Computed values

Task: estimate the rev-vdW-DF2 result for the splitting of surface-bound SiH3Cl into adsorbed SiH3 and one chlorine adatom on the silicon-terminated (112) face of tetragonal MoSi2 precovered with 16.9 fluorine atoms per square nanometer (1.24 nm² cell) (remark: this method missed its lab check on clean surfaces' barriers; the surface itself rearranges; the layer has a lower arrangement that the search missed; may include a further rebuilding of the surface).
Answer: activation barrier from the adsorbed reactant 2.89 eV

Task: estimate the r2SCAN+rVV10//rev-vdW-DF2 result for the reaction acac* → CH3C(O)CHC(CH2)O* + H* on Ir(100) (acac: acetylacetonate) (remark: the same calculation in rev-vdW-DF2 missed its lab check).
Answer: activation barrier from the adsorbed reactant 0.38 eV

Task: estimate the optB88-vdW//rev-vdW-DF2 result for the reaction AlH3(N(CH3)3)* → AlH2(N(CH3)3)* + H* on Al/Ni-terminated NiAl(110) precovered with 1.2 iPr-amd per nm² (1.64 nm² cell, iPr-amd: N,N'-diisopropylacetamidinate) (remark: the same calculation in rev-vdW-DF2 missed its lab check on clean surfaces' barriers).
Answer: activation barrier from the adsorbed reactant 0.21 eV and energy of the transition state relative to the gas-phase reactant -1.47 eV

Task: estimate the optB88-vdW//rev-vdW-DF2 result for the decomposition of Si2H6* to SiH3SiH2* + H* over Co/Si-terminated CoSi(100) in the presence of coadsorbed CH2CHCH2 (3.4 nm⁻²) (1.17 nm² cell) (remark: the same calculation in rev-vdW-DF2 missed its lab check on clean surfaces' barriers; the layer rearranges into a higher form than its reference, and a lower one may exist; an adsorbed state may be short-lived; it may split as it lands).
Answer: activation barrier from the adsorbed reactant 0.12 eV